K3Ce2MgS6 (C2/m) | r²SCAN+rVV10 | formation enthalpy: -1.9 eV per atom